r2SCAN run on Ca5Sn3F (space group I4/mcm) finished: avg. Bader vol. (Ca) = 15.7 Å3, avg. Bader vol. (Sn) = 51.7 Å3, avg. Bader vol. (F) = 15.5 Å3
r²SCAN+rVV10 run on orthorhombic Ba2LaGeS5 (space group Cmc21) finished: avg. Bader vol. (Ba) = 26.6 Å3, avg. Bader vol. (La) = 21.5 Å3, avg. Bader vol. (Ge) = 16.0 Å3, avg. Bader vol. (S) = 31.4 Å3